Computed values

compound & symmetry & system & theory & remark & energy relative to the ordered Cm structure [meV/atom] \\
\hline
GaAlAs$_{2}$ & No. 31 & - & GFN1-xTB (tight binding) & - & 2.235 \\
Ge$_{2}$BiSbTe$_{5}$ & No. 1 & P1 configuration, 44% heteroatomic pairs & PBE0 & doubtful: it includes the strain energy of another functional's geometry & -10.22 \\